| Formula | Symmetry | Case | Method | Remark | Uniaxial stress (tension positive) [GPa] |
|---|---|---|---|---|---|
| NiAs-type SnCu | P63/mmc | -2% uniaxial strain along [0001] | DFT (LDA) | doubtful | -3.182 |